compound & symmetry & functional & result \\
\hline
Al₄AsP₃ & P6₃mc & r²SCAN+rVV10 & cell volume per atom 21.0 Å³/atom \\
ZrTiC2 & R-3m & DFT-LDA & theoretical density 6.10 g/cm^3; energy above the lowest-energy combination of other phases 65 meV/atom; density of states at the Fermi energy 0.15 per eV per atom \\
CaCuSe₄O₁₀ & P1̄ & r²SCAN+U+rVV10 & cell volume per atom 14.6 Å³/atom \\
K2Ni2Si2O7 & P-31m & r²SCANh & maximum magnetic moment on an individual atom 1.73 Bohr magnetons; magnetic polarization J 0.00 T; ferromagnetic stabilization energy relative to the lowest competing magnetic order -3 meV per magnetic atom \\